First-principles data

| Crystal | Symmetry | Functional | Result |
|---|---|---|---|
| Ba2Au3Si | Pmm2 | PET-OMAD-S (machine-learned potential) | G_Hill 19.85 GPa; polycrystalline Young's modulus (Hill) 52.93 GPa; Poisson's ratio (Hill) 0.333; speed of sound (longitudinal, polycrystalline) 2.943 km/s; polycrystalline shear wave velocity 1.472 km/s; elastic-constant Debye temperature TD 163.9 K |
| rhombohedral In7P2As5 | No. 160 | PET-OMAD-S (machine-learned potential) | G_Hill 26.59 GPa; polycrystalline Young's modulus (Hill) 68.77 GPa; elastic stiffness constant C11 97.42 GPa; elastic stiffness constant C12 37.38 GPa; elastic stiffness constant C13 31.06 GPa; elastic stiffness constant C33 104.9 GPa |
| Ti4Se5 | I4/m | GFN1-xTB (tight binding) | G_Hill 14.61 GPa; polycrystalline Young's modulus (Hill) 40.71 GPa; elastic stiffness constant C11 99.00 GPa; elastic stiffness constant C12 55.23 GPa; elastic stiffness constant C13 32.79 GPa; elastic stiffness constant C33 135.6 GPa |
| tetragonal Mg4Zn2GeO8 | No. 139 | PBEsol | G_Hill 89.99 GPa; polycrystalline Young's modulus (Hill) 224.9 GPa; highest Γ-point phonon frequency of the simulation cell 595.2 cm-1; ΔH_mix relative to Mg6GeO8 (Fm-3m) and Zn6GeO8 (Fm-3m) -5.648 meV per atom; Poisson's ratio (Hill) 0.250; speed of sound (longitudinal, polycrystalline) 7.549 km/s |
| monoclinic Al2BiAsTe4 | No. 10 | PET-OMat-S (machine-learned potential) | G_Hill 18.96 GPa; polycrystalline Young's modulus (Hill) 49.85 GPa; highest Γ-point phonon frequency of the simulation cell 204.5 cm-1; Poisson's ratio (Hill) 0.315; speed of sound (longitudinal, polycrystalline) 3.340 km/s; polycrystalline shear wave velocity 1.738 km/s |
| monoclinic KRb3AuICl2 | No. 6 | MACE-MPA-0 (machine-learned potential) | G_Hill 6.49 GPa; polycrystalline Young's modulus (Hill) 16.78 GPa; highest Γ-point phonon frequency of the simulation cell 121.5 cm-1; ΔH_mix relative to Rb4AuICl2 (P2/m) and K4AuICl2 (P2/m) -0.267 meV per atom; Poisson's ratio (Hill) 0.293; speed of sound (longitudinal, polycrystalline) 2.507 km/s |
| rhombohedral Cu2SnCl6 | No. 148 | LDA | G_Hill 13.14 GPa; polycrystalline Young's modulus (Hill) 34.43 GPa; elastic stiffness constant C11 66.07 GPa; elastic stiffness constant C12 32.75 GPa; elastic stiffness constant C13 15.84 GPa |
| rhombohedral HgZn4STe4 | No. 160 | PET-MAD-S 1.6 (machine-learned potential) | G_Hill 21.44 GPa; polycrystalline Young's modulus (Hill) 55.99 GPa; elastic stiffness constant C11 77.64 GPa; elastic stiffness constant C12 31.23 GPa; elastic stiffness constant C13 30.37 GPa; elastic stiffness constant C33 93.94 GPa |